Calculated properties

* H at the coincidence interface of Cu(111) with Ti(0001), most stable site, one solute atom per 0.66 nm², matched at 4:3 surface cells, rotated by 30°, Ti strained by -0.6% and -0.6%: r²SCAN (remark: an idealized interface, with no sites tried inside the Ti) d_min(H-Ti) at the H solute 1.84 Å, local magnetic moment of the H solute from Hirshfeld analysis 0.00 Bohr magnetons, Voronoi volume of the H solute 9.8 Å^3